First-principles data

When the (001) surface of InCrO3 (Pnma) (7.7 Å film) is calculated with HSE (remark: not the ground state), the calculated band gap is 2.3 eV.
We ran OFR2 on CoAg (P-3m1) (remark: doubtful: it includes the strain energy of another functional's geometry) and found that its formation energy is 0.4 eV per atom.
When Sr2Ag4GaSn3 (C222, no. 21) is calculated with r2SCAN-L, the density of states within about 0.4 eV of the Fermi level is 0.461 states/eV per atom.
We ran r²SCAN on a neutral Mo-on-Se antisite (site 2 of 2) in W3MoS4Se2Te2 (P3m1) (36-atom cell) (remark: doubtful: the moment doesn't fit the electron count, so bands are partly filled on this k-mesh) and found that its calculated gap between filled and empty levels is 0.000 eV.
We ran TM on Sr3Cu2O7 (I4/mmm, no. 139) and found that its density of states within about 0.4 eV of the Fermi level is 0.531 states/eV per atom.
We ran DFT-LDA on RhMn3Te8 (R-3m, no. 166) (remark: doubtful: it includes the strain energy of another functional's geometry) and found that its formation energy is -0.1 eV per atom.
We ran r²SCAN on the (010) surface of Ca2RhGeSn (C2/m) (4.4 Å film) and found that its density of states within about 0.2 eV of the Fermi level is 0.753 states/eV per atom.
When a neutral Rh vacancy defect (VRh) in Zr2RhPt3Si4 (P-4m2, no. 115) (40 atoms per supercell) is calculated with r2SCAN+SOC, the density of states within about 0.4 eV of the Fermi level is 0.272 states/eV per atom.
We ran optPBE-vdW on Ta3W4Mo (P4/mmm, no. 123) (remark: doubtful: it includes the strain energy of another functional's geometry) and found that its formation energy is -0.1 eV per atom.
When NbTeS (P2/m) is calculated with rev-vdW-DF2, the volume is 23 Å³ per atom.
We ran r²SCAN on SrNi2Ga2 (I4/mmm, no. 139) and found that its lattice constant a is 4.168 Å, its lattice constant c is 10.46 Å, its density is 6.292 g/cm³, its mean distance to the nearest neighbour is 2.552 Å and its shortest distance between two atoms is 2.362 Å.
We ran B3LYP on a neutral Se vacancy (site 2 of 3) in Mo4Se3Te5 (Pm) (24-atom cell) and found that its calculated widest gap near the Fermi level is 0.926 eV and its calculated gap between filled and empty levels is 0.926 eV.
When a (100) slab of alpha-tellurium dioxide (film thickness 9.7 Å) is calculated with DFT-LDA, the ionization energy is 6.0 eV.
We ran HLE16 on a (11-20) slab of Mg4CdTe5 (R3m, no. 160) (film thickness 9.1 Å) and found that its calculated smallest direct gap is 3.013 eV.
We ran MVS on a neutral Ta vacancy defect (VTa) in Ta2W9Mo (I4/mmm, no. 139) (24 atoms per supercell) and found that its density of states within about 0.4 eV of the Fermi level is 0.481 states/eV per atom.
We ran HSE03 on a (0001) slab of MgCoO3 (R-3, no. 148) (film thickness 18.0 Å) and found that its ionization energy is 8.9 eV.